DFT results

## LiMn3Fe2O8 in R3m, No. 160, at a pressure of 3 GPa
PBEsol results
average DOS within approximately ±0.4 eV of the Fermi level: 0.516 states/eV per atom
spin polarisation near the Fermi level: -95.15 %
maximum local spin moment: 3.395 μB